## Zn₃SSeTe (Imm2, orthorhombic)
r2SCAN meta-GGA results
directional harmonic mean hole mass ⟨1/m_h*⟩⁻¹: 0.293 m_0

## potassium hexachloroplumbate(IV) (P3̄m1, trigonal)
DFT (PBEsol) results
remark: doubtful
directional harmonic mean hole mass ⟨1/m_h*⟩⁻¹: 1.586 m_0

## RbAlC₂O₆ (R3̄, rhombohedral)
r2SCAN+D3(BJ) results
remark: doubtful
directional harmonic mean hole mass ⟨1/m_h*⟩⁻¹: 4.094 m_0

## AgHSe (Aem2, orthorhombic)
r2SCAN+D3(BJ) results
directional harmonic mean hole mass ⟨1/m_h*⟩⁻¹: 0.453 m_0